Simulation summary

Ta2Co5Rh [#123] was studied in DFT-r2SCAN, where its largest local moment equals 1.13 Bohr magnetons, its magnetic polarization J equals 0.43 T, its absolute value of the spin polarization at EF equals 91 % and its E(lowest non-FM order) − E(FM) equals 9 meV per magnetic atom.
Within DFT-r2SCAN, CoCdGe [#129] is found to have a largest local moment of 0.75 Bohr magnetons, a magnetic polarization J of 0.16 T, an absolute value of the spin polarization at EF of 39 % and an E(lowest non-FM order) − E(FM) of 6 meV per magnetic atom.
CaCuF4 [#140] was studied in r2SCAN+rVV10, where its largest local moment equals 0.77 Bohr magnetons, its magnetic polarization J equals 0.00 T and its E(lowest non-FM order) − E(FM) equals -2 meV per magnetic atom.
Ag8Mg3PdSi4Se16 [P-4m2] was studied in HSEsol, where its largest local moment equals 0.73 Bohr magnetons and its magnetic polarization J equals 0.03 T.
Sr7Cu24PdO32 [#35] was studied in r2SCAN+U, where its largest local moment equals 0.64 Bohr magnetons and its magnetic polarization J equals 0.00 T.
Co2Pt3 [I4/mmm] was studied in DFT-r2SCAN, where its largest local moment equals 2.24 Bohr magnetons, its magnetic polarization J equals 0.89 T, its absolute value of the spin polarization at EF equals 53 % and its E(lowest non-FM order) − E(FM) equals 15 meV per magnetic atom.
Within r2SCAN+U, MgMoO3 [#2] (remark: the magnetic order is undecided) is found to have a largest local moment of 1.01 Bohr magnetons and a magnetic polarization J of 0.00 T.
Within r2SCAN+U+rVV10, Co2(SeO3)(TeO3) [#148] is found to have a largest local moment of 2.60 Bohr magnetons, a magnetic polarization J of 0.00 T and an E(lowest non-FM order) − E(FM) of -5.5 meV per magnetic atom.
Within r2SCAN+U, Ti2SiO5 [#141] is found to have a largest local moment of 0.63 Bohr magnetons and a magnetic polarization J of 0.00 T.
Within DFT-r2SCAN, TiVO4 [Pca21] is found to have a largest local moment of 0.70 Bohr magnetons, a magnetic polarization J of 0.19 T and an E(lowest non-FM order) − E(FM) of 3 meV per magnetic atom.
Pa3Pt [#132] was studied in DFT-r2SCAN, where its largest local moment equals 0.69 Bohr magnetons, its magnetic polarization J equals 0.16 T, its absolute value of the spin polarization at EF equals 4 % and its E(lowest non-FM order) − E(FM) equals -61.1 meV per magnetic atom.
TiCrCo2Si2 [#31] was studied in DFT-PBEsol, where its largest local moment equals 1.74 Bohr magnetons, its magnetic polarization J equals 0.00 T, its absolute value of the spin polarization at EF equals 0.00 % and its E(lowest non-FM order) − E(FM) equals -34 meV per magnetic atom.
Within DFT-r2SCAN, RbV4O10 [#12] (remark: the magnetic order is undecided) is found to have a largest local moment of 0.24 Bohr magnetons, a magnetic polarization J of 0.00 T, an absolute value of the spin polarization at EF of 0.00 % and an E(lowest non-FM order) − E(FM) of -1 meV per magnetic atom.
As measured, FeTe (P4/nmm) has an ordered moment of 2.3 μB (for Fe, approximate). FeTe [Cmme] was studied in DFT-r2SCAN, where its largest local moment equals 3.10 Bohr magnetons and its magnetic polarization J equals 0.00 T.
BaVO3 [#1] was studied in r2SCAN+U, where its largest local moment equals 1.40 Bohr magnetons, its magnetic polarization J equals 0.00 T and its E(lowest non-FM order) − E(FM) equals -5 meV per magnetic atom.
Within DFT-r2SCAN, RbTi5O8 [#6] (remark: the magnetic order is undecided) is found to have a largest local moment of 0.42 Bohr magnetons, a magnetic polarization J of 0.07 T and an E(lowest non-FM order) − E(FM) of 0.0 meV per magnetic atom.